{"formula": "rutile hafnia", "xc": "HSEsol", "computed bandgap energy [eV]": 5.41, "experiment": "HfO2 (phase not stated): band gap 5.8 eV (approximate value)"}
{"formula": "molybdenum tungsten telluride (MoWTe4)", "sg": "C2/m, No. 12", "case": "isolated sheet, 4 layers", "xc": "rVV10", "VBM depth below vacuum [eV]": 4.84}
{"formula": "6H-SiC", "sg": "P63mc", "case": "neutral Cu interstitial, 48-atom cell", "xc": "PBE", "largest displacement of a host atom [Å]": 0.116}
{"formula": "barium strontium titanium oxide (Ba2SrTi3O9)", "sg": "Pm, No. 6", "case": "neutral barium-site vacancy, 30-atom cell", "xc": "PBEsol", "average outward displacement of the defect's nearest neighbors [Å]": 0.043, "largest displacement of a host atom [Å]": 0.080}
{"formula": "Sb2Te3 (antimony(III) telluride)", "sg": "Pnma, No. 62", "case": "neutral tellurium-site vacancy (site 2 of 3), 40-atom cell", "xc": "LDA", "computed electronic gap between occupied and empty levels [eV]": 0.025}
{"formula": "HfZrSe2Te2", "sg": "P-3m1, No. 164", "case": "neutral antisite zirconium on the hafnium sublattice, 24-atom cell", "xc": "r2SCAN+D3(BJ)", "average outward displacement of the defect's nearest neighbors [Å]": 0.021, "largest displacement of a host atom [Å]": 0.021}
{"formula": "α-diplatinum silicide", "case": "neutral interstitial platinum, 24-atom cell, Pt-rich", "xc": "PBEsol", "ΔE_f [eV]": 2.33}
{"formula": "PbAs2O6", "sg": "P-31m, No. 162", "xc": "r2SCAN", "unit-cell edge length a [Å]": 4.895, "lattice parameter c [Å]": 5.523, "experiment": "a = 4.87, c = 5.49 Å (PbSb2O6 type)"}
{"formula": "MoP (molybdenum phosphide)", "sg": "P-6m2, No. 187", "case": "(11-20) surface, 9.6 Å film", "xc": "r2SCAN", "density of states N(E) averaged over approximately E_F ± 0.2 eV [states/eV per atom]": 0.825}
{"formula": "Mg4Si3GeN8", "sg": "P1, No. 1", "xc": "PET-OMat-S (machine-learned potential)", "mean atomic volume [A^3/atom]": 11.1}
{"formula": "indium gallium selenide (InGa3Se4)", "sg": "P3m1, No. 156", "xc": "PBE+D3(BJ)", "unit-cell edge length a [Å]": 3.836, "lattice parameter c [Å]": 16.10}
{"formula": "La3TeS2", "sg": "I4/mmm, No. 139", "xc": "WC", "formation energy [eV/atom]": -1.94}